{"compound": "tetragonal Ir-Zn-Ga compound IrZnGa4", "space_group": "I4/mcm, #140", "method": "r2SCAN", "energy of formation [eV/atom]": -0.3}
{"compound": "tetragonal Pr2Cu2O2TeSe", "space_group": "P4mm, #99", "method": "r2SCAN", "energy of formation [eV/atom]": -2.0}
{"compound": "NbVGaC", "space_group": "P-3m1", "method": "r2SCAN", "energy of formation [eV/atom]": -0.6}
{"compound": "monoclinic calcium indium molybdenum oxide Ca2InMoO6", "space_group": "P21/c, #14", "method": "r²SCAN+U", "energy of formation [eV/atom]": -2.6}